Simulation summary

Within r2SCAN+rVV10, Ru(EtCp)2 adsorbed on fluorinated α-Al2O3(0001), with 15.3 bridging F per nm² (coverage 0.73 per nm², intact) is found to have a Bader charge on the adsorbate (net, positive for electron loss) of 0.03 e and a ΔE_vac on adsorption of 0.05 eV.
Within rev-vdW-DF2, Ru(CH2CHCH2)(cod) adsorbed on Ru(0001) (cod: 1,5-cyclooctadiene) is found to have a Bader charge on the adsorbate (net) of -0.38 e, a ΔWF on adsorption, 1.59 nm² per adsorbate of -1.04 eV and a top harmonic vibrational frequency of the adsorbed species of 3020 cm-1.
Within rev-vdW-DF2, NiCl on Ni-terminated δ-Ni2Si(100), indexed with b < a < c is found to have a Bader charge on the adsorbate (net) of -0.46 e, a ΔWF on adsorption, 1.05 nm² per adsorbate of 0.08 eV and a top harmonic vibrational frequency of the adsorbed species of 285 cm-1.
EtCOOH adsorbed on hydroxylated monoclinic ZrO2(-111), with 4.5 bridging OH per nm² (coverage 0.75 per nm², intact) was studied in r2SCAN+rVV10 (remark: at best metastable, as a reacted form is lower in r2SCAN+rVV10; a bond of the surface opens), where its Bader charge on the adsorbate (net, positive for electron loss) equals -0.04 e and its ΔE_vac on adsorption equals -0.13 eV.
Within rev-vdW-DF2, Si3H8 adsorbed on Si-terminated TaSi2(10-12) precovered with 6.5 I per nm² (1.53 nm² cell) (remark: the surface itself rearranges; an adsorbed state may be short-lived; it may split as it lands; the search may have missed a lower arrangement of the layer) is found to have a Bader charge on the adsorbate (net) of -0.02 e, a ΔWF on adsorption of -0.04 eV and a top harmonic vibrational frequency of the adsorbed species of 2155 cm-1.
Within rev-vdW-DF2, SiCl2CH2CHCH2 adsorbed on Si-terminated PtSi(011) (axes b < a < c) is found to have a Bader charge on the adsorbate (net) of -1.07 e, a ΔWF on adsorption, 1.58 nm² per adsorbate of -0.43 eV and a top harmonic vibrational frequency of the adsorbed species of 2978 cm-1.
Within r2SCAN+rVV10, Zr(NMe2)4 adsorbed on Si(100)-(2×1), with one OH and one H on each dimer, and every OH on the same side of the row (coverage 0.85 per nm², intact) (remark: at best metastable, as a reacted form is lower in r2SCAN+rVV10) is found to have a Bader charge on the adsorbate (net, positive for electron loss) of 0.12 e and a ΔE_vac on adsorption of -0.15 eV.
Within r2SCAN+rVV10, atomic N adsorbed on amorphous SiO2 with 4.1 F per nm² (coverage 0.69 per nm²) (remark: distant slab atoms move, so it may depend on the cell's size; one small patch, and a learned potential made the glass; the surface is metastable, as it has a lower form; a bond of the surface opens) is found to have a Bader charge on the adsorbate (net, positive for electron loss) of -0.64 e, a ΔE_vac on adsorption of 0.06 eV and an absolute Hirshfeld spin moment of the adsorbate of 0.69 Bohr magnetons.